DFT results

InP: InP with 1 Be, 1 Mg and 2 H added, and 2 In removed, structure 841a49 was studied in DFT-r2SCAN, where its E − E_start equals -0.55 eV.
Rb3BrCl2 (space group P4/mmm) was studied in DD-r2SCANH with spin-orbit coupling, where its smallest vertical gap relative to the band gap E_g, both from DD-r2SCANH equals 0.00 eV.
GaN: GaN with 1 Mg and 1 Zn added, and 2 Ga and 1 N removed, structure 826910 was studied in PBEsol, where its E − E_start equals -1.04 eV.
β-MoB2 (space group R-3m) was studied in r2SCAN+rVV10, where its computed energy gap equals 0.00 eV. In experiments on MoB2 (hexagonal, P6/mmm), the band gap is 0 eV (metallic, no gap).